We ran r2SCAN on hexagonal SrAs2O6 (space group P63/mcm, hexagonal) and found that its Debye average elastic wave velocity (v_m) is 3.89 km/s, its max. P-wave velocity V_P over all directions is 7.62 km/s, its minimum sound velocity over all directions is 2.92 km/s, its acoustic impedance Z (polycrystal) is 32.1 MRayl and its κ_min (Cahill, 300 K) is 1.17 W/m-K.
When monoclinic Ba2VO4 (space group P21/c, monoclinic) is calculated with r²SCAN+U, the Debye average elastic wave velocity (v_m) is 2.75 km/s, the max. P-wave velocity V_P over all directions is 5.22 km/s, the minimum sound velocity over all directions is 2.07 km/s, the acoustic impedance Z (polycrystal) is 24.5 MRayl and the κ_min (Cahill, 300 K) is 0.73 W/m-K.
We ran r²SCAN+rVV10 on orthorhombic Al5Sb3Te3 (space group Pmm2, orthorhombic) and found that its Debye average elastic wave velocity (v_m) is 2.54 km/s, its max. P-wave velocity V_P over all directions is 4.49 km/s, its minimum sound velocity over all directions is 1.65 km/s, its acoustic impedance Z (polycrystal) is 17.8 MRayl and its κ_min (Cahill, 300 K) is 0.47 W/m-K.
We ran r²SCAN+rVV10 on tetragonal CaBeSn2As4 (space group I-4, tetragonal) and found that its Debye average elastic wave velocity (v_m) is 2.00 km/s, its max. P-wave velocity V_P over all directions is 4.20 km/s, its minimum sound velocity over all directions is 1.41 km/s, its acoustic impedance Z (polycrystal) is 18.5 MRayl and its κ_min (Cahill, 300 K) is 0.45 W/m-K.
We ran r2SCAN on monoclinic ordered BeTe0.6Se0.4 (space group C2, monoclinic) and found that its Debye average elastic wave velocity (v_m) is 3.47 km/s, its max. P-wave velocity V_P over all directions is 5.50 km/s, its minimum sound velocity over all directions is 2.70 km/s, its acoustic impedance Z (polycrystal) is 24.9 MRayl and its κ_min (Cahill, 300 K) is 0.78 W/m-K.
We ran r2SCAN on zinc blende MgS and found that its Debye average elastic wave velocity (v_m) is 3.54 km/s, its max. P-wave velocity V_P over all directions is 7.07 km/s, its minimum sound velocity over all directions is 2.36 km/s, its acoustic impedance Z (polycrystal) is 13.6 MRayl and its κ_min (Cahill, 300 K) is 0.80 W/m-K.
We ran r2SCAN on monoclinic AlNbO4 and found that its Debye average elastic wave velocity (v_m) is 4.84 km/s, its max. P-wave velocity V_P over all directions is 9.16 km/s, its minimum sound velocity over all directions is 3.58 km/s, its acoustic impedance Z (polycrystal) is 36.2 MRayl and its κ_min (Cahill, 300 K) is 1.37 W/m-K.
We ran r²SCAN+rVV10 on rhombohedral AlAsO3 (space group R-3, rhombohedral) and found that its Debye average elastic wave velocity (v_m) is 2.44 km/s, its max. P-wave velocity V_P over all directions is 8.37 km/s, its minimum sound velocity over all directions is 1.50 km/s, its acoustic impedance Z (polycrystal) is 20.9 MRayl and its κ_min (Cahill, 300 K) is 1.04 W/m-K.